First-principles data

tetragonal Nb2W3Mo4(112) slab in I4/mmm, no. 139 / DFT-r2SCAN / surface energy 3.2 J/m²
tetragonal MgBeSn2P4 in I-4, no. 82 / HSE06 with spin-orbit coupling where it matters, averaged at 300 K, over all directions / mean hole mass in HSE06 0.54 mₑ